Computed values

| formula | symmetry | system | method | rate at which polar phonons scatter holes in the pure crystal at 300 K [per ps] | Seebeck coefficient with 10¹⁹ holes per cm³ at 300 K by AMSET [μV/K] |
|---|---|---|---|---|---|
| Te$_2$Se | C2 | temperature: 300, bands: hse06, carriers: holes, doping: 19 | AMSET without the carriers' screening of phonons (r2SCAN's bands fitted to HSE06's, with spin-orbit coupling) | 20.5 | 253 |